First-principles data

| Formula | Symmetry | Method | Shear modulus [GPa] | Young's modulus [GPa] | expt. |
|---|---|---|---|---|---|
| LiF (lithium fluoride) | P6_3/mmc | r²SCAN | 53 | 130 | LiF (NaCl structure, Fm-3m): Young's modulus = 118.64 GPa (polycrystal, 298 K, Voigt-Reuss-Hill average of single-crystal constants, from single-crystal elastic constants); LiF (cubic, Fm-3m): shear modulus = 48 GPa (polycrystal, 293 K, isotropic average from single-crystal data) |
| ScTc2 | Fd-3m | r²SCAN | 32.5 | 92.6 | - |
| RbSb | P21/c | r²SCAN+rVV10 | 7 | 18 | - |
| Ba4Mn4MoO3(PO4)(P2O7)3 | P1 | r²SCAN+U | 25 | 66 | - |
| BaSrAlTaO6 | F-43m | r²SCAN | 113 | 281 | - |
| half-Heusler ScPtSb | - | r²SCAN | 60 | 156 | - |
| Cs12HfSiTe2F16 | P4/mmm | r²SCAN+rVV10 | 13 | 34 | - |
| NaLiCuAl4Si2 | I4mm | r²SCAN | 31 | 78 | - |
| Y7Cu16TiO32 | P1 | r²SCAN+U | 72 | 190 | - |
| Nb4O5 | Cmmm | r²SCAN | 116 | 297 | - |
| Ba8Ta7O24 | P-3m1 | r²SCAN | 77 | 197 | - |
| Ba2Sr3NiCu4 | Cmcm | r²SCAN | 13 | 33 | - |